First-principles data

short-circuited TiN(111)/Hf0.5Zr0.5O2(001)/TiN(111) capacitor with a polar Pca2_1 film and N-terminated electrodes, 8 cation planes thick, ordered alloy, rock-salt TiN strained to fit the film, abrupt single-domain model, polarization counted from cubic fluorite, with 1/2 O added for each outermost cation at its top interface by r2SCAN+rVV10 (remark: not checked against measurements; an electrode reconstructed; such voltages were far off in lab checks, mostly with the wrong sign) -> built-in voltage (top electron barrier minus bottom, at zero displacement field) -0.34 V